[rSCAN] NbMoCN (space group C2), -3% biaxial strain in the (001) plane, other dimensions held: electronic density of states near the Fermi level (within about 0.2 eV) = 0.150 states/eV per atom, strain energy = 55.42 meV/atom, ⟨σ_∥⟩ (tension positive) = -29.66 GPa
[PW91] hcp Rh: electronic density of states near the Fermi level (within about 0.2 eV) = 1.748 states/eV per atom, average v_F = 3.893 10⁵ m/s